[LAK on r²SCAN geometries] reduced-density amorphous InGaZnO4 (ρ = 5.53 g cm⁻³), O atom (neighbours Zn at 1.96 Å (which has 4 O), In at 2.08 Å (4 O), In at 2.13 Å (5 O), In at 2.46 Å (5 O); 2.51 Å from the defect) at an O vacancy (charge +2; the missing O was bonded to 1 In, 1 Ga and 1 Zn; nearest metals Ga at 2.0 Å, Zn at 2.1 Å, In at 2.3 Å, Ga at 2.6 Å and Ga at 3.3 Å) (remark: such values missed their lab check; a learned potential made the glass; includes a lasting rearrangement of the glass): ¹⁷O NMR quadrupolar coupling parameter C_Q = -3.39 MHz, asymmetry parameter η of the electric field gradient tensor = 0.39